DFT results

Crystal  Space group  System  Theory  Remark  Result
Mo(110) at a terrace loading of 0.9 F/nm²  -  etch step *MoF5 + *F → MoF6(g) (the Mo is an adatom, and takes F from the terrace), 1.12 nm² surface cell  rev-vdW-DF2//r2SCAN+rVV10  not checked against measurements  energy to desorb the gaseous product from its lowest-energy adsorbed form found 2.59 eV
cubic indium monoarsenide  F-43m  stretched along [111], otherwise unconstrained  RPBE  -  true axial stress σ_t under 1% tensile strain 0.76 GPa; true axial stress σ_t under 2.5% tensile strain 1.88 GPa; true axial stress σ_t under 5% tensile strain 3.63 GPa; true axial stress σ_t under 7.5% tensile strain 5.14 GPa; true axial stress σ_t under 10% tensile strain 6.35 GPa; true axial stress σ_t under 12.5% tensile strain 7.14 GPa
Br⁺ fragment ion production via e⁻ + NBr3 → NBr2 + Br⁺ + 2e⁻ in the gas phase  -  -  ωB97M-V//ωB97X-D3(BJ)  not checked against measurements  thermochemical reaction threshold ΔE(0 K) 12.82 eV
the aqueous cleavage of the Si-Cl bond of SiH2(SiH3)-Cl (a cluster model of silicon after a halogen's etch) by water  -  3 further explicit waters, in pure water, associative path  PBE0-D3(BJ)/SMD//B3LYP-D4  this method missed its lab check  Gibbs energy change ΔG for forming the prereaction complex from the separated reactants at 25 °C 20.4 kJ mol⁻¹; Gibbs free energy of the intermediate (adduct) relative to the separated reactants at 25 °C 16.4 kJ mol⁻¹; ΔG(separated reactants → TS2) for Si–Cl bond cleavage with 2 transfers of H at 25 °C 19.1 kJ mol⁻¹; ΔG of the product complex vs. separated reactants (25 °C) -2.8 kJ mol⁻¹
P on Se's site in free-standing monolayer 1T-HfSe2  -  -  rev-vdW-DF2  depends on the cell's size; not checked against measurements  formation energy when neutral (from black P and solid Se) 1.76 eV
Ir(111)-supported Cu6 cluster  -  adsorbed without reacting with the surface  r2SCAN+rVV10  this method missed its lab check  energy of the heaped or upright form less the flat-lying form 0.86 eV
a-Ta2O5 slab with 4.7 surface OH per nm²  -  full inhibitor layer of pyridine (bound by pyridine → pyridine*), 1.27 nm² periodic slab, molecular surface concentration 1.6 nm⁻²  ωB97M-V//r2SCAN+rVV10  r2SCAN+rVV10 missed its lab check on layers' densities and losses; one more molecule would fit; one patch of a glass that a learned potential made; the slab has a lower form  reaction energy per molecule, averaged over the layer -1.46 eV; ΔE_rxn for re-adsorbing the most weakly bound molecule -1.37 eV
wurtzite AlN  P63mc  Ge on N's site, charge -1, atom: N with 4 Al at 1.85 to 1.90 Å, 3.2 Å from the defect  r2SCAN  -  QTAIM atomic charge of N in the ground state -2.42 e; defect-induced change in the Bader charge on nitrogen -0.01 e
aqueous conversion of [CuF(H2O)2] (T-shaped, singlet) to [CuF(H2O)] (linear, singlet)  -  reaction balanced with liquid water  ωB97M-V/SMD//B3LYP-D4 with no outer waters  not checked against measurements  ΔG° at 25 °C -6.1 kJ mol⁻¹
gaseous CdI  -  name: cadmium monoiodide  ωB97M-V//ωB97X-D3(BJ)  -  Cd 5s character of the orbital vacated on vertical ionization 57 %; I 5p character of the orbital vacated on vertical ionization 32 %; proportion of the orbital losing an electron on vertical ionization that is not described by the free atoms' occupied shells 9 %; root-mean-square radius of the orbital emptied on vertical ionisation 2.2 Å
Rh(111)-supported Ru5 cluster  -  adsorbed without reacting with the surface  r2SCAN+rVV10  this method missed its lab check; the slab's magnetism may be an artefact  energy of the heaped or upright form less the flat-lying form 0.44 eV
gaseous Ir(CO)(CNMe)  -  name: carbonyl(methyl isocyanide)iridium  ωB97X-D3(BJ)  -  zero-point energy E_ZP 1.525 eV
NiCl2(10-14) + 1 NiCl2 unit  -  reaction Ni* + 2 Cl* + CO(g) → NiCl2(CO)(g) at the added Ni atom (originally bonded to 4 Cl), 1.44 nm² surface cell  HSE06-D3(BJ)//r2SCAN+rVV10  not checked against measurements; another spin state is close in energy  net reaction energy per atom removed 0.90 eV
a-SiO2 with 4.1 surface OH sites per nm²  -  band of the Hf-N stretch of N bonded to two C and Hf (mixed with the skeletal bend at N bonded to two C and Hf; one mode per cell) at the reacting site after the step O-H* + O-Hf(C5H5)(NMe2)2* → (O)2Hf(C5H5)(NMe2)* + HNMe2 (earlier: HfCp(NMe2)3 binds at O-H and loses NMe2 as HNMe2), cell area 1.5 nm²  rev-vdW-DF2  not checked against measurements; one small patch, and a learned potential made the glass; the product may have lower forms; less sure, as it couples to atoms that were held  IR intensity per cell from the dynamic dipole normal to the surface 1.6 km/mol
InGaZnO4 in the amorphous state  -  In atom (bonded to 6 O at 2.09 to 2.34 Å), melt-quench model no. 6, without defects  HSE06 on r2SCAN geometries  such values missed their lab check, which had only other elements; a learned potential made the glass  ¹¹⁵In quadrupolar coupling constant C_Q -190 MHz
reaction of HF with SiH(GeH3)F–GeH3 (model compound for SiGe) that cleaves the Si–Ge linkage in aqueous solution  -  microsolvated by 3 extra waters, 1 mol/L etchant, associative route  ωB97M-V/C-PCM//B3LYP-D4  this method missed its lab check; ωB97M-V's barriers for Ge and SiGe are far above those from measured etch rates  overall free-energy barrier ΔG‡ (25 °C, largest climb from the reactants or any earlier minimum) 100.6 kJ mol⁻¹; log10 of the per-bond transition state theory rate in s⁻¹ at 25 °C in 1 M etchant -4.8
monoclinic zirconium(IV) oxide  P2_1/c  Mo substituting for Zr, total magnetic moment 1 μB for q = +1 and 2 μB for q = 0  HISS + one-dimensional multiphonon theory with HSE06 coupling  the host also self-traps holes; from an extrapolated curve; such values missed their lab check badly, and real capture can be far faster  direct multiphonon-emission cross section for valence-band hole capture at 300 K, q = 0 1.1e-22 cm²
an extra Tl atom in organosilicate glass (SiCOH) with two methyl groups to three Si  -  charge +1, mean over cells' lowest sites  r2SCAN  the glass is a bond-switching model  net atomic charge of Tl from Bader analysis 0.87 e; total magnetisation 0 μB
bare NiAl(110)  -  Si atom (bonded to 3 H, and to 2 Ni of the surface; one of 2 alike) of intact adsorbed Si2H6, coverage 1.08 per nm²  r2SCAN ΔSCF on r2SCAN+rVV10 geometries  its lab check passed, but had no case like this; partly dissociated, with a bond stretched by over 18%  Fermi-referenced Si 2p3/2 XPS binding energy calibrated to a single measured peak 99.86 eV
amorphous indium gallium zinc oxide with an atomic ratio of In:Ga:Zn = 3:1:2  -  In atom (with a share of the trapped electrons; neighbours O at 2.11, 2.18 and 2.29 Å; nearest metal Zn at 2.67 Å; 4.36 Å from the defect) at interstitial H (charge -1; as a hydroxyl; nearest metals Ga at 2.3 Å, In at 2.7 Å, In at 2.7 Å, Zn at 3.1 Å and In at 3.2 Å)  r2SCAN ΔSCF  not checked against measurements; a learned potential made the glass; metals trap two of the electrons, and in HSE06 such forms are almost never as stable as charge +1; includes a lasting rearrangement of the glass; without the cell's charged background, about 0.2 eV higher per unit of positive charge  In 3d binding energy relative to the average for indium in the defect-free film -0.30 eV
Al(C2H5)2Cp adsorbed on Al/Co-terminated CoAl(110)  -  -  optB88-vdW//rev-vdW-DF2  the same calculation in rev-vdW-DF2 missed its lab check  formation energy (against Al(C2H5)2Cp(g)) -2.81 eV; formation energy relative to Al(s), CH4(g) and H2(g) 5.61 eV
elemental silicon  Fd-3m  ordered alloy with Be substituting for 1 of 16 Si atoms, F-43m Si15Be cell, zero net charge, (111)[11-2] shear deformation with all other strains free to relax  r2SCAN  -  strain along the plane normal under 42% shear -1.8 %
SiFClBrI → SiFClBr + I (gas phase)  -  -  ωB97M-V//ωB97X-D3(BJ)  not checked against measurements  ΔE_diss(0 K) 3.13 eV
RuSi  Pm-3m  Si on Ru's site  r2SCAN  -  relaxation volume in a 108-site supercell 3.3 Å3; Bader charge of the Si antisite atom -0.11 e